Simulation summary

Au<sub>2</sub>Ru<sub>2</sub>MoTa (Amm2)
functional: DFT-r2SCAN
remark: doubtful: the cell and its end members may not have kept one structure
E<sub>mix</sub> (ref. TaRuAu and MoRuAu, both I4mm): 14.67 meV per atom